Compound; Space group; System; Method; Remark; Result; measured
rhombohedral Cd1 Hg1 S1 Te1 (11-20); R3m; 4.4 Å film; GGA-PBE; -; surface energy 0.11 J m-2; -
PbSnTe2; -; (110) film, about 10 Å thick ({100} on the underlying cubic axes), with Cd for the outermost Sn; GGA-PBEsol; -; DOS within ~0.2 eV of EF 0.153 states/eV per atom; -
hexagonal diamond Sn (0001); -; 15.1 Å film, hydrogen-capped; SevenNet-l3i5 (machine-learned potential); -; excess energy per unit surface area vs. the bulk and free H2 molecules 0.652 J m-2; -
tetragonal C2 Nb1 Ta1 (110); P4/mmm; 8.9 Å film; GGA-PBEsol; -; "average nearest-neighbor distance 2.127 Å; height difference between the highest and lowest nuclei in the film 6.761 Å; minimum interatomic distance 2.041 Å"; -
monoclinic Br4 Mn1 Zn1; P2/m; -; LDA (VWN); -; net magnetization 0.83 μ_B/atom; -
cubic Co1 Fe7; Im-3m; -; GGA-PBEsol; -; lattice parameter a 5.587 Å; -
tetragonal Cu2 Ge2 La1 (100); I4/mmm; 6.3 Å film; GGA-PBEsol; -; DOS within ~0.2 eV of EF 0.562 states/eV per atom; -
HfW2TiO8; P2/m; -; GGA-PBEsol; -; ΔEf -2.57 eV per atom; -
chalcopyrite CuGaSe2; I-42d; (110) surface, 7.9 Å film; GGA-PBEsol; -; CBM depth below vacuum 4.07 eV; CuGaSe2 (I-42d): electron affinity = 4 eV
S2 W1; -; neutral vacant sulfur site in a sheet, 36-atom cell; GGA-PBEsol; -; CBM depth below vacuum 4.39 eV; -
trigonal Cd2 Mg1 S2 Se1 (11-20); P3m1; 4.2 Å film; PBEsol+D3; -; E_vac − E_VBM 6.13 eV; -
B2 NiAl; Pm-3m; (110) surface, 12.1 Å film; GGA-PBE; doubtful: it includes the strain energy of another functional's geometry; surface energy 1.53 J m-2; -
Nb2AsP; Imm2; (010) surface, 3.4 Å film; r²SCAN; -; surface energy 1.89 J m-2; -
orthorhombic B2 Fe1 Ni1 (010); Amm2; 5.8 Å film; GGA-PBE; -; surface energy 2.85 J m-2; -
orthorhombic NiGe (100); -; 5.4 Å film; LDA; -; DOS within ~0.2 eV of EF 0.690 states/eV per atom; -
monoclinic Mo1 O6 W1; Pm; sheet, 2 layers; HSE06@PBE; doubtful; CBM depth below vacuum 6.53 eV; -